At the LDA level, SrRhCoP2 [I-4m2] shows a heat of formation of -0.96 eV atom⁻¹.
At the GGA-PBEsol level, AgScSe₂ [P3m1, #156] shows a heat of formation of -1.06 eV atom⁻¹.
At the vdW-DF3-opt1 level, PtLaSi₂ [R3̄m, #166] (remark: doubtful: it includes the strain energy of another functional's geometry) shows a heat of formation of -0.95 eV atom⁻¹.
According to r²SCAN, Ag2GaBS4 [I-4] has a heat of formation of -0.50 eV atom⁻¹.